Q: What does GLLB-SC give for KO3Cl (Pnma)?
A: The electron effective mass is 3.23 m0.

Q: What does PBE give for Ga5ScN6 (R3) (same cell size and shape as Ga5AlN6)?
A: The electron effective mass is 0.24 m0.